First-principles data

Compound & Case & Method & Remark & Result \\
\hline
H-transfer step from adsorbed HCOOH to the Rh(100) surface, HCOOH* → COOH* + H* & - & harmonic transition-state theory on r2SCAN+rVV10//rev-vdW-DF2 & the same calculation in rev-vdW-DF2 missed its lab check on barriers & base-10 logarithm of the forward reaction rate constant in s⁻¹ at 200 °C 11.8; base-10 logarithm of the forward reaction rate constant in s⁻¹ at 300 °C 11.7; base-10 logarithm of the forward reaction rate constant in s⁻¹ at 400 °C 11.7; log10(k_rev/s⁻¹) at 300 °C, per site at unit coverages 3.0; log10 of the reactive sticking coefficient at 300 °C 0.0 \\
the reaction H2O* → OH* + H* on Ir(211) precovered with 1.6 acac per nm² & 1.82 nm² cell, acac: acetylacetonate & harmonic transition-state theory on RPBE//rev-vdW-DF2 & the layer rearranges into a lower form than its reference; the layer has a lower arrangement that the search missed; counts from the reactant's rearranged layer; the top may be too high, as its layer is in a higher form than the reactant's; the search may have missed a lower arrangement of the layer & base-10 logarithm of the forward reaction rate constant in s⁻¹ at 200 °C 3.7; base-10 logarithm of the forward reaction rate constant in s⁻¹ at 300 °C 5.3; base-10 logarithm of the forward reaction rate constant in s⁻¹ at 400 °C 6.5 \\
reaction CF* → C* + F* on Ru(0001) precovered with 3.9 CN per nm² & supercell area of 1.02 nm² & harmonic transition-state theory on rev-vdW-DF2 & this method missed its lab check on clean surfaces' barriers & base-10 logarithm of the forward reaction rate constant in s⁻¹ at 200 °C 0.5; base-10 logarithm of the forward reaction rate constant in s⁻¹ at 300 °C 2.7; base-10 logarithm of the forward reaction rate constant in s⁻¹ at 400 °C 4.2; log10(k_rev/s⁻¹) at 300 °C, per site at unit coverages 3.6 \\